Compound, Space group, Theory, Cobalt orbital moment m_orb for S ∥ c [μB], Cobalt orbital moment m_orb for S ∥ a [μB]
Y3Fe8Co, "R-3m, no. 166", r²SCAN + SOC, 0.068, 0.064